Simulation summary

Ba1 Cu1 S1 Te2 Y1 (space group Cmcm) | r2SCAN+rVV10 | principal EFG component Vzz at the Ba site 2.32 ×10²¹ V/m² | barium electric field gradient (EFG) asymmetry parameter 0.16 | Ba quadrupolar coupling constant CQ (absolute value) 13.2 MHz | maximum barium nuclear quadrupole resonance (NQR) frequency 6.64 MHz | principal EFG component Vzz at the Y site -1.22 ×10²¹ V/m² | yttrium electric field gradient (EFG) asymmetry parameter 0.50